Computed values

formula & space group & theory & result \\
\hline
ScNiC$_2$ & Amm2, #38 & DFT (r2SCAN) & C11 232 GPa; C12 51.7 GPa; C13 77.9 GPa; C22 469 GPa; C23 215 GPa; C33 395 GPa \\
C12H14N2O8S2 & P21/c & r²SCAN + SOC & SOC-corrected r2SCAN band gap 3.41 eV \\
ZrTaNb$_2$Co$_2$ & Fmm2, #42 & DFT (r2SCAN) & nearest-neighbour spacing d(Co–Co) 2.55 Å; distance between the nearest tantalum and cobalt atoms 2.60 Å; distance between the nearest niobium and cobalt atoms 2.61 Å; distance between the nearest zirconium and cobalt atoms 2.63 Å \\
Cs$_3$CoCl$_5$ & I4/mcm, #140 & r²SCAN+U+rVV10 & n-type DOS effective mass 10 m0; effective conduction band density of states (300 K) 8.3e+20 cm⁻³; energy distance to the next-lowest conduction band with the same spin orientation 0.00 eV; energy of the opposite-spin conduction band minimum above the CBM 1.58 eV; effective hole mass 4.5 m0; density-of-states mass m$_d$* for holes 4.8 m0 \\